Calculated properties

Formula; Symmetry; Theory; Enthalpy of formation [eV per atom]
CaRuPb2O6; R-3; DFT-r2SCAN; -1.6